Computed values

Calculations on mercury incorporated on the boron sublattice in chalcopyrite CuBS2 (site fraction 1/10) with TM (remark: doubtful: it includes the strain energy of another functional's geometry) yield a substitution energy of 2.2 eV.

Calculations on cadmium incorporated on the palladium sublattice in L12 TiPd3 (site fraction 1/24) with HSE yield a substitution energy of 2.0 eV.

Calculations on arsenic incorporated on the nitrogen sublattice (site 1 of 2) in Ta4CN3 (P-6m2, No. 187) (site fraction 1/12) with MS-B86bl yield a substitution energy of 4.4 eV.

Calculations on Hf substituting for Sb in Ag3SbTe4 (Pmn21) (1 in 4) with r²SCAN yield a substitution energy of -1.9 eV.

With r²SCAN+D3(BJ), we obtain for bismuth incorporated on the sulfur sublattice in 1T-NbS2 (site fraction 1/18) a substitution energy of 2.2 eV.

Calculations on a substitutional tin impurity (site 1 of 2) in ST12 Ge (site fraction 1/48) with r²SCAN+rVV10 (remark: doubtful: it includes the strain energy of another functional's geometry) yield a substitution energy of 0.3 eV.

With MS-PBEl, we obtain for phosphorus incorporated on the nitrogen sublattice in Li8N2Te (I41md, No. 109) (site fraction 1/8) (remark: doubtful: it includes the strain energy of another functional's geometry) a substitution energy of -0.7 eV.

Calculations on tin incorporated on the magnesium sublattice (site 1 of 2) in Mg3WPt12 (P4/mmm, No. 123) (site fraction 1/6) with HSE (remark: doubtful) yield a substitution energy of 0.3 eV.

Calculations on hafnium incorporated on the tungsten sublattice in 2H-WSe2 (P63/mmc, No. 194) (site fraction 1/8) with r²SCAN (remark: doubtful: it includes the strain energy of another functional's geometry) yield a substitution energy of -1.1 eV.

Calculations on silicon incorporated on the gallium sublattice in Sc2Cu3Ga (R-3m, No. 166) (site fraction 1/4) with r²SCAN yield a substitution energy of -0.3 eV.

Calculations on indium incorporated on the platinum sublattice in Cu3Au-type Pt3Sn (site fraction 1/24) with OFR2 (remark: doubtful: it includes the strain energy of another functional's geometry) yield a substitution energy of 0.8 eV.

With PBEsol+D3(BJ), we obtain for lanthanum incorporated on the barium sublattice in BaCuSi2P3 (P21/m, No. 11) (site fraction 1/6) (remark: doubtful: it includes the strain energy of another functional's geometry) a substitution energy of 0.4 eV.